Computed values

Task: estimate the r2SCAN result for Ti6Si2BC (C2/m).
Answer: avg. NN distance at the Ti site (2 neighbors) 2.156 Å